Simulation summary

Compound, Space group, System, Method, Remark, Result
2H-AlN, -, "boron substitutional on aluminum, charge +1, spin 1/2, about Cs symmetry, nucleus: N with 4 Al at 1.88 to 1.91 Å, 2.91 Å from the atom with the most spin, mean of 2 alike", HSE06, -, ¹⁴N Fermi contact hyperfine constant 3.48 MHz; nitrogen-14 anisotropic hyperfine parameter (A∥ − a)/2 2.26 MHz; ¹⁴N quadrupole coupling constant e²qQ/h 0.09 MHz; net unpaired spin inside the atomic Voronoi polyhedron 0.038 electrons; atomic s spin population ρ_s (PAW sphere) 0.002 electrons; net p-electron spin within the atom's projector augmented-wave sphere 0.029 electrons
β-Si3N4, P6_3/m, "complex formed by a phosphorus substitutional on silicon and a carbon substitutional on nitrogen, charge +1, spin 1/2, on the N site with 3 Si at a mean 1.73 Å, about Cs symmetry, nucleus: N with 1 P at 1.66 Å and 2 Si at 1.78 Å, 2.77 Å from the atom with the most spin, mean of 2 alike", r²SCAN on HSE06 geometries, in a test radical the isotropic part was over 25% off the all-electron value, ¹⁴N Fermi contact hyperfine constant 3.81 MHz; nitrogen-14 anisotropic hyperfine parameter (A∥ − a)/2 1.34 MHz
Si2N2O, Cmc2_1, "complex formed by interstitial hydrogen and a nitrogen vacancy, charge +1, spin 1/2, about C1 symmetry, nucleus: N with 3 Si at 1.69 to 1.74 Å, 1.69 Å from the atom with the most spin", HSE06, this charge is never the stable one, ¹⁴N Fermi contact hyperfine constant 15.3 MHz; nitrogen-14 anisotropic hyperfine parameter (A∥ − a)/2 4.60 MHz; ¹⁴N quadrupole coupling constant e²qQ/h -1.78 MHz; quadrupolar asymmetry parameter η_Q 0.17; net unpaired spin inside the atomic Voronoi polyhedron 0.084 electrons; atomic s spin population ρ_s (PAW sphere) 0.006 electrons
wurtzite GaN, P6_3mc, "complex formed by a boron substitutional on gallium and a boron substitutional on gallium, charge +1, spin 1/2, about C1 symmetry, nucleus: N with 1 B at 1.60 Å and 2 Ga at 2.00 to 2.01 Å, with the most spin", r²SCAN on HSE06 geometries, in a test radical the isotropic part was over 25% off the all-electron value, ¹⁴N Fermi contact hyperfine constant 58.5 MHz; nitrogen-14 anisotropic hyperfine parameter (A∥ − a)/2 37.9 MHz
quartz (SiO2), P3_221, "complex formed by a nitrogen substitutional on oxygen and a magnesium substitutional on silicon, charge +1, spin 1, about C1 symmetry, nucleus: N with 1 O at 1.25 Å and 1 Si at 1.93 Å, part of the defect and with the most spin", r²SCAN on HSE06 geometries, in a test radical the isotropic part was over 25% off the all-electron value, ¹⁴N Fermi contact hyperfine constant 65.5 MHz; nitrogen-14 anisotropic hyperfine parameter (A∥ − a)/2 -19.6 MHz
BN, F-43m, "vacancy of B next to a vacancy of N, charge +1, spin 1/2, about Cs symmetry, nucleus: N with 4 B at 1.56 to 1.58 Å, 2.44 Å from the atom with the most spin, mean of 2 alike", r²SCAN on HSE06 geometries, in a test radical the isotropic part was over 25% off the all-electron value, ¹⁴N Fermi contact hyperfine constant 7.71 MHz; nitrogen-14 anisotropic hyperfine parameter (A∥ − a)/2 2.55 MHz
polar orthorhombic HfO2, Pca2_1, "nitrogen substitutional on oxygen, charge 0, spin 1/2, on the O site with 3 Hf at a mean 2.10 Å, about C1 symmetry, nucleus: N with 3 Hf at 2.10 to 2.18 Å, part of the defect and with the most spin", r²SCAN on HSE06 geometries, the electron may be partly the host's own; in a test radical the isotropic part was over 25% off the all-electron value, ¹⁴N Fermi contact hyperfine constant 43.1 MHz; nitrogen-14 anisotropic hyperfine parameter (A∥ − a)/2 37.0 MHz
zinc blende SiC, -, "interstitial nitrogen, 3C polytype, charge +2, spin 1/2, about C2v symmetry, nucleus: N with 1 C at 1.26 Å and 2 Si at 1.85 Å, part of the defect and with the most spin", r²SCAN on HSE06 geometries, in a test radical the isotropic part was over 25% off the all-electron value, ¹⁴N Fermi contact hyperfine constant 32.0 MHz; nitrogen-14 anisotropic hyperfine parameter (A∥ − a)/2 27.1 MHz
monoclinic Ga2O3, -, "complex formed by a nitrogen substitutional on oxygen and a fluorine substitutional on oxygen, charge +1, spin 1/2, on the O site with 3 Ga at a mean 1.91 Å and the O site with 3 Ga at a mean 1.87 Å, about C1 symmetry, nucleus: N with 3 Ga at 1.89 to 1.93 Å, part of the defect and with the most spin", PBEsol on HSE06 geometries, -, ¹⁴N Fermi contact hyperfine constant 25.5 MHz; nitrogen-14 anisotropic hyperfine parameter (A∥ − a)/2 37.4 MHz; ¹⁴N quadrupole coupling constant e²qQ/h 3.40 MHz; net unpaired spin inside the atomic Voronoi polyhedron 0.797 electrons